Simulation summary

1. Pb2TiSnO6 (P4/mmm): MACE-MPA-0 (machine-learned potential) (remark: without LO-TO splitting) top zone-centre optical mode 704 cm-1